Relaxed structures from a DFT study of Ni at the coincidence interface of Mo(110) with Al-terminated α-Al2O3(0001)

They can include metastable forms and reference structures, such as a clean host or a free molecule. Learned potentials proposed many of the starting structures, and made any amorphous part.

A slab (Al32Mo70NiO48), relaxed in r2SCAN with the first 27 atoms held:
151
Lattice="6.3667 5.1451 0 -5.4572 7.7176 0 0 0 35.6" pbc="T T F"
O 1.099 3.025 13.116
O 5.239 6.445 13.091
O 0.149 11.355 13.106
O -1.373 4.248 13.217
O 3.167 4.872 13.168
O 0.704 5.77 13.162
O -1.648 6.896 13.197
O 2.981 7.551 13.239
O -4.165 8.044 13.21
O 0.429 8.667 13.195
O -2.083 9.647 13.171
O 2.474 10.257 13.258
Al -0.515 2.808 13.738
Al 4.003 3.462 13.732
Al 1.34 7.282 13.739
Al -3.272 6.664 13.76
Mo 2.335 2.534 16.026
Mo -1.256 5.036 15.988
Mo 1.412 5.126 16.042
Mo -4.881 7.73 16.048
Mo 3.264 7.663 15.986
Mo 2.358 10.253 16.019
Mo 4.191 5.142 16.103
Mo -2.11 7.685 16.119
Mo 0.545 7.733 16.233
Mo -0.348 10.283 16.15
Mo -0.367 2.527 16.312
Al 1.685 4.624 6.51
Al 6.235 5.263 6.5
Al -1.048 8.481 6.503
Al 3.499 9.127 6.514
O 2.569 3.195 6.646
O 0.497 1.675 6.664
O 0.028 4.401 6.686
O 4.578 5.042 6.675
O -2.232 5.535 6.676
O 2.314 6.181 6.669
O -0.164 7.057 6.665
O 4.385 7.702 6.652
O -2.702 8.254 6.683
O 1.844 8.899 6.693
O -0.41 10.032 6.669
O 1.659 11.553 6.659
Al 4.071 3.538 7.548
Al -0.478 2.894 7.553
Al -3.207 6.753 7.562
Al 1.34 7.395 7.565
Al 1.954 1.799 7.814
Al -0.776 5.657 7.825
Al 3.773 6.303 7.813
Al 1.044 10.157 7.826
O 0.932 3.06 8.835
O -1.36 4.055 8.811
O 3.187 4.698 8.788
O 0.764 5.971 8.831
O 5.309 6.617 8.82
O -4.088 7.906 8.801
O 0.462 8.551 8.822
O -1.965 9.823 8.826
O 2.582 10.464 8.842
O 0.022 11.415 8.839
O -1.801 6.912 8.855
O 2.75 7.563 8.853
Al 1.613 4.587 9.694
Al 6.155 5.234 9.693
Al -1.126 8.442 9.715
Al 3.43 9.084 9.72
Al -0.458 2.836 10.157
Al 4.092 3.468 10.153
Al -3.196 6.685 10.169
Al 1.35 7.338 10.168
O 0.399 1.43 10.992
O 2.493 3.373 11.015
O 0.218 4.381 11.002
O 4.761 5.015 10.982
O 2.218 5.961 11.027
O -0.249 7.217 11.049
O 4.309 7.889 11.043
O -2.524 8.224 11.027
O -0.529 9.782 11.023
O 1.581 11.708 11.044
O -2.349 5.306 11.06
O 2.038 8.868 11.052
Al 1.915 1.779 11.99
Al -0.788 5.644 12.014
Al 3.77 6.29 11.988
Al 1.005 10.122 12.015
Al 1.652 4.528 12.254
Al 6.171 5.154 12.259
Al -1.102 8.386 12.297
Al 3.474 9.05 12.307
Mo 1.484 1.241 18.243
Mo -2.201 3.845 18.224
Mo 3.259 3.83 18.206
Mo -3.074 6.401 18.2
Mo 2.371 6.409 18.224
Mo 0.567 11.549 18.217
Mo 0.563 3.854 18.265
Mo -0.365 6.392 18.252
Mo 5.071 6.381 18.286
Mo -1.285 8.999 18.265
Mo 1.491 8.98 18.256
Mo -0.357 2.547 20.478
Mo 2.371 2.545 20.484
Mo -1.275 5.117 20.469
Mo 1.461 5.114 20.474
Mo 4.188 5.115 20.477
Mo -4.896 7.691 20.478
Mo -2.177 7.687 20.485
Mo 0.55 7.688 20.482
Mo 3.277 7.695 20.485
Mo -0.36 10.268 20.467
Mo 2.37 10.268 20.475
Mo 1.451 1.256 22.703
Mo -2.172 3.822 22.703
Mo 0.552 3.835 22.708
Mo 3.285 3.837 22.711
Mo -3.081 6.402 22.698
Mo -0.352 6.406 22.704
Mo 2.367 6.402 22.704
Mo 5.095 6.4 22.705
Mo -1.281 8.979 22.714
Mo 1.454 8.975 22.711
Mo 0.556 11.543 22.707
Mo -0.351 2.545 24.943
Mo -1.263 5.111 24.93
Mo 4.186 5.116 24.907
Mo -4.918 7.679 24.922
Mo -2.162 7.713 24.922
Mo 0.547 7.699 24.916
Mo 3.276 7.664 24.944
Mo 2.371 10.235 24.909
Mo -0.358 10.277 24.943
Mo 2.364 2.554 24.958
Mo 1.466 5.139 24.953
Mo -3.12 6.384 27.09
Mo 2.361 6.407 27.066
Mo 5.141 6.404 27.134
Mo 1.486 8.986 27.137
Mo 0.536 11.535 27.09
Mo 1.473 1.238 27.182
Mo -2.185 3.803 27.187
Mo 3.259 3.801 27.161
Mo 0.544 3.854 27.224
Mo -0.394 6.438 27.157
Mo -1.207 9.011 27.156
Ni -2.307 7.741 28.928
Mo 2.236 2.5 29.117
Mo -0.259 2.553 29.124
Mo -1.389 5.15 29.126
Mo 2.564 10.375 29.087

A slab (Al32Mo69NiO48), relaxed in r2SCAN with the first 27 atoms held:
150
Lattice="6.3667 5.1451 0 -5.4572 7.7176 0 0 0 35.6" pbc="T T F"
O 1.099 3.025 13.116
O 5.239 6.445 13.091
O 0.149 11.355 13.106
O -1.373 4.248 13.217
O 3.167 4.872 13.168
O 0.704 5.77 13.162
O -1.648 6.896 13.197
O 2.981 7.551 13.239
O -4.165 8.044 13.21
O 0.429 8.667 13.195
O -2.083 9.647 13.171
O 2.474 10.257 13.258
Al -0.515 2.808 13.738
Al 4.003 3.462 13.732
Al 1.34 7.282 13.739
Al -3.272 6.664 13.76
Mo 2.335 2.534 16.026
Mo -1.256 5.036 15.988
Mo 1.412 5.126 16.042
Mo -4.881 7.73 16.048
Mo 3.264 7.663 15.986
Mo 2.358 10.253 16.019
Mo 4.191 5.142 16.103
Mo -2.11 7.685 16.119
Mo 0.545 7.733 16.233
Mo -0.348 10.283 16.15
Mo -0.367 2.527 16.312
Al 1.685 4.624 6.51
Al 6.235 5.263 6.5
Al -1.048 8.481 6.503
Al 3.499 9.127 6.514
O 2.569 3.195 6.646
O 0.497 1.674 6.664
O 0.028 4.401 6.686
O 4.578 5.042 6.675
O -2.232 5.535 6.676
O 2.314 6.181 6.669
O -0.164 7.057 6.665
O 4.385 7.702 6.652
O -2.702 8.254 6.683
O 1.844 8.899 6.694
O -0.41 10.032 6.669
O 1.659 11.553 6.659
Al 4.071 3.538 7.548
Al -0.478 2.894 7.553
Al -3.207 6.753 7.563
Al 1.34 7.395 7.566
Al 1.954 1.799 7.814
Al -0.776 5.657 7.825
Al 3.773 6.303 7.813
Al 1.044 10.157 7.826
O 0.932 3.06 8.835
O -1.36 4.055 8.811
O 3.187 4.698 8.788
O 0.764 5.972 8.831
O 5.309 6.617 8.82
O -4.088 7.906 8.801
O 0.462 8.551 8.822
O -1.965 9.823 8.826
O 2.582 10.464 8.842
O 0.022 11.415 8.839
O -1.8 6.913 8.855
O 2.75 7.563 8.853
Al 1.613 4.588 9.694
Al 6.154 5.234 9.693
Al -1.126 8.442 9.715
Al 3.43 9.085 9.72
Al -0.458 2.836 10.157
Al 4.092 3.468 10.153
Al -3.196 6.686 10.169
Al 1.35 7.338 10.168
O 0.399 1.43 10.992
O 2.493 3.373 11.015
O 0.218 4.381 11.002
O 4.761 5.015 10.982
O 2.218 5.961 11.027
O -0.249 7.217 11.05
O 4.309 7.889 11.043
O -2.524 8.224 11.027
O -0.529 9.782 11.023
O 1.581 11.708 11.044
O -2.349 5.306 11.06
O 2.038 8.868 11.052
Al 1.915 1.779 11.99
Al -0.788 5.644 12.014
Al 3.77 6.29 11.987
Al 1.005 10.122 12.015
Al 1.652 4.527 12.254
Al 6.171 5.154 12.259
Al -1.101 8.386 12.297
Al 3.473 9.05 12.307
Mo 1.486 1.244 18.242
Mo -2.203 3.845 18.226
Mo 3.26 3.832 18.206
Mo -3.075 6.404 18.199
Mo 2.372 6.411 18.223
Mo 0.569 11.549 18.218
Mo 0.563 3.855 18.263
Mo -0.366 6.392 18.251
Mo 5.073 6.382 18.286
Mo -1.284 9.001 18.266
Mo 1.49 8.98 18.256
Mo -0.356 2.548 20.477
Mo 2.369 2.546 20.486
Mo -1.276 5.118 20.467
Mo 1.462 5.117 20.478
Mo 4.189 5.116 20.473
Mo -4.896 7.689 20.482
Mo -2.176 7.687 20.485
Mo 0.552 7.693 20.481
Mo 3.281 7.696 20.48
Mo -0.361 10.269 20.465
Mo 2.37 10.269 20.48
Mo 1.453 1.257 22.7
Mo -2.169 3.835 22.704
Mo 0.545 3.84 22.709
Mo 3.292 3.835 22.71
Mo -3.074 6.406 22.703
Mo -0.354 6.412 22.707
Mo 2.371 6.402 22.7
Mo 5.094 6.401 22.708
Mo -1.279 8.983 22.718
Mo 1.457 8.981 22.706
Mo 0.558 11.548 22.708
Mo -0.353 2.547 24.934
Mo 2.349 2.564 24.943
Mo 1.473 5.137 24.927
Mo 4.193 5.111 24.907
Mo -4.91 7.678 24.922
Mo -2.169 7.717 24.929
Mo 0.542 7.684 24.909
Mo 3.267 7.668 24.922
Mo 2.372 10.265 24.921
Mo -1.267 5.124 24.957
Mo -0.354 10.265 24.959
Mo 3.238 3.83 27.134
Mo 2.373 6.398 27.064
Mo 5.142 6.416 27.135
Mo -0.321 6.48 27.114
Mo -1.257 8.986 27.112
Mo 1.471 8.999 27.143
Mo 1.474 1.26 27.182
Mo -2.274 3.743 27.16
Mo 0.515 3.899 27.184
Mo -3.066 6.397 27.151
Mo 0.581 11.562 27.158
Ni -1.36 5.007 28.851
Mo 2.309 10.364 28.97
Mo 2.185 2.533 29.068
Mo -0.228 2.62 29.109

A slab (Al32Mo70NiO48), relaxed in r2SCAN with the first 27 atoms held:
151
Lattice="6.3667 5.1451 0 -5.4572 7.7176 0 0 0 35.6" pbc="T T F"
O 1.099 3.025 13.116
O 5.239 6.445 13.091
O 0.149 11.355 13.106
O -1.373 4.248 13.217
O 3.167 4.872 13.168
O 0.704 5.77 13.162
O -1.648 6.896 13.197
O 2.981 7.551 13.239
O -4.165 8.044 13.21
O 0.429 8.667 13.195
O -2.083 9.647 13.171
O 2.474 10.257 13.258
Al -0.515 2.808 13.738
Al 4.003 3.462 13.732
Al 1.34 7.282 13.739
Al -3.272 6.664 13.76
Mo 2.335 2.534 16.026
Mo -1.256 5.036 15.988
Mo 1.412 5.126 16.042
Mo -4.881 7.73 16.048
Mo 3.264 7.663 15.986
Mo 2.358 10.253 16.019
Mo 4.191 5.142 16.103
Mo -2.11 7.685 16.119
Mo 0.545 7.733 16.233
Mo -0.348 10.283 16.15
Mo -0.367 2.527 16.312
Al 1.685 4.624 6.509
Al 6.235 5.263 6.5
Al -1.048 8.481 6.503
Al 3.499 9.127 6.514
O 2.569 3.195 6.646
O 0.497 1.675 6.664
O 0.028 4.401 6.686
O 4.578 5.042 6.675
O -2.232 5.535 6.676
O 2.314 6.181 6.669
O -0.164 7.057 6.665
O 4.385 7.702 6.652
O -2.702 8.254 6.683
O 1.844 8.899 6.694
O -0.41 10.033 6.669
O 1.659 11.553 6.659
Al 4.071 3.538 7.548
Al -0.478 2.894 7.553
Al -3.207 6.753 7.563
Al 1.34 7.395 7.566
Al 1.954 1.799 7.814
Al -0.776 5.657 7.825
Al 3.773 6.303 7.813
Al 1.044 10.157 7.826
O 0.932 3.06 8.835
O -1.36 4.055 8.811
O 3.187 4.698 8.789
O 0.764 5.972 8.831
O 5.309 6.617 8.82
O -4.088 7.907 8.801
O 0.462 8.551 8.822
O -1.965 9.823 8.826
O 2.582 10.464 8.842
O 0.022 11.415 8.839
O -1.801 6.913 8.855
O 2.75 7.563 8.853
Al 1.613 4.588 9.694
Al 6.155 5.235 9.693
Al -1.126 8.442 9.715
Al 3.43 9.085 9.72
Al -0.458 2.836 10.157
Al 4.092 3.468 10.153
Al -3.196 6.685 10.169
Al 1.35 7.338 10.168
O 0.399 1.43 10.992
O 2.493 3.373 11.015
O 0.218 4.382 11.002
O 4.761 5.015 10.982
O 2.218 5.961 11.027
O -0.249 7.217 11.05
O 4.309 7.889 11.043
O -2.524 8.224 11.027
O -0.529 9.782 11.023
O 1.581 11.708 11.044
O -2.349 5.306 11.06
O 2.038 8.868 11.052
Al 1.915 1.78 11.989
Al -0.788 5.644 12.015
Al 3.77 6.29 11.987
Al 1.005 10.122 12.015
Al 1.652 4.528 12.254
Al 6.171 5.154 12.259
Al -1.102 8.386 12.297
Al 3.473 9.05 12.308
Mo 1.485 1.242 18.242
Mo -2.202 3.845 18.224
Mo 3.26 3.83 18.205
Mo -3.075 6.402 18.199
Mo 2.371 6.41 18.224
Mo 0.568 11.549 18.218
Mo 0.563 3.854 18.264
Mo -0.365 6.392 18.251
Mo 5.071 6.381 18.287
Mo -1.284 9 18.266
Mo 1.491 8.98 18.255
Mo -0.355 2.547 20.477
Mo 2.373 2.547 20.483
Mo -1.278 5.117 20.467
Mo 1.463 5.115 20.475
Mo 4.189 5.117 20.475
Mo -4.898 7.69 20.478
Mo -2.176 7.687 20.484
Mo 0.551 7.689 20.483
Mo 3.276 7.697 20.486
Mo -0.361 10.268 20.466
Mo 2.367 10.268 20.475
Mo 1.448 1.256 22.703
Mo -2.178 3.827 22.702
Mo 0.549 3.837 22.704
Mo 3.292 3.832 22.711
Mo -3.077 6.405 22.704
Mo -0.349 6.408 22.703
Mo 2.369 6.402 22.696
Mo 5.091 6.401 22.705
Mo -1.28 8.982 22.71
Mo 1.448 8.98 22.715
Mo 0.561 11.543 22.707
Mo -0.353 2.553 24.936
Mo 2.373 2.553 24.942
Mo -1.276 5.11 24.936
Mo 1.483 5.135 24.941
Mo 4.2 5.124 24.902
Mo -4.91 7.691 24.912
Mo -2.176 7.688 24.913
Mo 0.538 7.682 24.903
Mo 3.257 7.673 24.943
Mo 2.365 10.256 24.939
Mo -0.36 10.264 24.969
Mo -0.396 6.365 27.118
Mo 2.368 6.404 27.075
Mo 5.135 6.442 27.118
Mo -1.31 8.883 27.133
Mo 0.591 11.64 27.13
Mo 1.51 1.267 27.193
Mo -2.203 3.811 27.192
Mo 0.575 3.85 27.192
Mo 3.285 3.841 27.159
Mo -3.139 6.394 27.194
Mo 1.453 8.965 27.16
Ni -0.36 10.263 28.849
Mo -0.328 2.639 29.105
Mo 2.34 2.605 29.057
Mo -1.298 5.023 29.104
Mo 2.398 10.203 29.056
